Calculated properties

[HSE06] Au4GeSb3 (Pm-3m, #221), neutral gold vacancy (VAu) (next to 6 Sb), 32-site supercell: average DOS within approximately ±0.4 eV of the Fermi level = 0.386 states/eV per atom
[SG4] HfTa4C2N2 (C2/m, #12): average DOS within approximately ±0.4 eV of the Fermi level = 0.390 states/eV per atom, alloy formation enthalpy from the I4/m parent compounds HfTa4N4 and HfTa4C4 = -2.880 meV/atom
[r2SCAN] Nb2Cu3Si (P63/mmc), Ta substituting for Nb, 1 in 12: average DOS within approximately ±0.4 eV of the Fermi level = 0.895 states/eV per atom
[PBEsol] SrZn3Ga (I4mm, #107), neutral gallium vacancy (VGa), 25-site supercell: average DOS within approximately ±0.4 eV of the Fermi level = 0.453 states/eV per atom